Calculated properties

Q: What does HSEsol give for tetragonal CuZnHgBS4 (No. 82) (remark: doubtful: the cell and its end members may not have kept one structure)?
A: The formation energy referenced to the I-4 phases of CuHg2BS4 and CuZn2BS4 is -14.16 meV per atom.